[r2SCAN+rVV10 with HSE06 band edges] orthorhombic Na₂S₅(011)/monoclinic Bi₂O₃(010) interface: Ev(Na₂S₅) - Ev(Bi₂O₃) = 0.54 eV
[r2SCAN+rVV10 with HSE06 band edges] hexagonal InN(101̄0)/rhombohedral RbLuO₂(0001) interface: Ev(InN) - Ev(RbLuO₂) = -0.70 eV, Ec(InN) - Ec(RbLuO₂) = -5.18 eV
[r2SCAN+rVV10 with HSE06 band edges] Fm-3m Rb2PbCl6(111) on R-3m GeSb2Te4(0001): Ev(Rb₂PbCl₆) - Ev(GeSb₂Te₄) = -2.33 eV
[hybrid DFT (HSE06)] cubic Ge(100)/tetragonal ZnGeAs₂(100) interface, fit 2 (remark: this method missed its lab check): Ev(Ge) - Ev(ZnGeAs₂) = 0.20 eV, Ec(Ge) - Ec(ZnGeAs₂) = -0.13 eV